Calculated properties

With BEEF-vdW on rescaled rev-vdW-DF2 geometries, we obtain for interstitial C in the subsurface of Al/Ru-terminated RuAl(110) (areal carbon concentration 1.3 nm⁻², lowest-energy configuration with the atom 2.15–4.3 Å below the surface) (remark: the same calculation in rev-vdW-DF2 missed its lab check on pure metals) an absorption energy (C taken from gaseous CH4 minus 2 H2, negative if exothermic) of 2.37 eV and an energy relative to C on the surface of 1.00 eV.